Simulation summary

TlSe-type KInS2 in I4/mcm, (100) surface, 15.4 Å film by HSE => theoretical Eg^dir 3.360 eV
tetragonal TaSiTe in P4/nmm, 2D form, 2 layers by r2SCAN+D3(BJ) => E_vac − EF 4.26 eV